Computed values

| crystal | theory | remark | result |
|---|---|---|---|
| Ge(110)/AgInS$_{2}$(110) interface | r2SCAN+rVV10 | - | work of separation W$_{sep}$ 1.57 J m-2; minimum atom–atom separation across the interface 2.32 Å; interface dipole barrier -0.20 eV |
| AlGaN$_{2}$(0001)/Nb$_{6}$C$_{5}$ interface | r2SCAN with HSE06 band edges | this method failed its lab check | electron injection barrier 2.10 eV; hole injection barrier 2.08 eV |